At the rigid-ion Morse (force field) level, Zn6GeO8 (Fm-3m) shows a volume per atom of 9.7 Å^3/atom.
At the PET-OMAD-S (machine-learned potential) level, ZnCP2 (I-42d) shows a volume per atom of 23.4 Å^3/atom.
At the PBEsol level, RbK5P2 (P3m1) shows a volume per atom of 35.0 Å^3/atom.
At the HSE06+D3 level, ordered Sn0.5Ge0.5S0.75Se1.25 (Pm) shows a volume per atom of 23.9 Å^3/atom.
According to SevenNet-0 (machine-learned potential), Ni5Al intermetallic (Pmmn) has a volume per atom of 11.1 Å^3/atom.
At the MACE-MPA-0 (machine-learned potential) level, the calcium nickel germanide CaNi4Ge6 (I-42m) shows a volume per atom of 16.1 Å^3/atom.
According to r2SCAN+rVV10, MgZrNi2Bi2 intermetallic (I-42d) has a volume per atom of 19.8 Å^3/atom.
According to MACE-MPA-0 (machine-learned potential), IrCoGe4 (P4/mmm) has a volume per atom of 16.4 Å^3/atom.
At the PET-OMAD-S (machine-learned potential) level, Li2SrPH (Cmcm) shows a volume per atom of 15.9 Å^3/atom.
According to PBEsol, Sc5RuPd4 intermetallic (P4/mmm) has a volume per atom of 17.1 Å^3/atom.
At the LDA level, ordered In0.75Ga0.25N (I-42m) shows a volume per atom of 14.0 Å^3/atom.
According to PET-OMat-S (machine-learned potential), Ti2WCo3Al3 intermetallic (Amm2) has a volume per atom of 14.0 Å^3/atom.